First-principles data

[PBEsol + dilute-defect thermodynamics] WSi2 (I4/mmm), W on Si's site (remark: not checked against measurements; may not be converged with the cell's size): effective formation energy at 300 °C in the stoichiometric crystal = 4.89 eV, Arrhenius formation energy at 300 °C in Si-rich material (0.2 at.% excess Si) = 7.89 eV, Arrhenius formation energy at 300 °C in W-rich material (0.2 at.% excess W) = 0.00 eV
[PBEsol + dilute-defect thermodynamics] tetragonal Zr2Si (No. 140), native silicon interstitial, in an open site, not as a dumbbell, lowest such form found (remark: not checked against measurements): effective formation energy at 300 °C in the stoichiometric crystal = 3.89 eV, Arrhenius formation energy at 300 °C in Si-rich material (0.2 at.% excess Si) = 2.27 eV, Arrhenius formation energy at 300 °C in Zr-rich material (0.2 at.% excess Zr) = 5.93 eV